{"formula": "Nb1 Pt1 Zn1", "sg": "P-6m2", "xc": "HISS", "volume per atom [Å³ per atom]": 15.2}
{"formula": "Cs1 N2 V1", "sg": "Fd-3m", "xc": "PBEsol", "volume per atom [Å³ per atom]": 17.7}
{"formula": "Cd1 Hg5 Te6", "sg": "P3m1", "case": "-1.6% uniaxial strain along [0001]", "xc": "HSE06", "volume per atom [Å³ per atom]": 35.1}
{"formula": "RuRhZnSn", "sg": "F-43m", "xc": "optB88-vdW", "volume per atom [Å³ per atom]": 15.7}
{"formula": "Ga2 Te5", "sg": "I4/m", "xc": "PET-OMAD-S (machine-learned potential)", "volume per atom [Å³ per atom]": 30.0}
{"formula": "HfTaPt10", "sg": "C2/m", "xc": "CHGNet 0.3.0 (machine-learned potential)", "volume per atom [Å³ per atom]": 16.0}
{"formula": "Al1 Cu1 Ru2", "sg": "Pmmm", "xc": "AM05", "volume per atom [Å³ per atom]": 12.8}
{"formula": "I3 Li2 Tl1", "sg": "P-4m2", "xc": "r²SCAN", "volume per atom [Å³ per atom]": 34.7}
{"formula": "F6 Mn1 Zn1", "sg": "R-3", "xc": "HSE06", "volume per atom [Å³ per atom]": 12.5}
{"formula": "Al3 Cu2 Ni1 Zr3", "sg": "P-62m", "xc": "r²SCAN", "volume per atom [Å³ per atom]": 16.3}
{"formula": "SnZnS2", "sg": "R3m", "xc": "r²SCAN+rVV10", "volume per atom [Å³ per atom]": 24.3}
{"formula": "Cs2CaCl4", "sg": "I4/mmm", "xc": "r²SCAN", "volume per atom [Å³ per atom]": 35.8}